First-principles data

CoFeSe2 (No. 115) was studied in HSE06 hybrid DFT, where its calculated least direct gap equals 1.89 eV.